{"formula": "FeTeCl7", "sg": "P1", "case": "at 2 GPa", "xc": "r2SCAN0", "highest spin magnetic moment among all atomic sites [Bohr magnetons]": 4.065}
{"formula": "cubic cesium hafnium bromide", "case": "on the lattice of Cs2PoBr6", "xc": "r²SCAN", "calculated minimum vertical band gap [eV]": 3.740}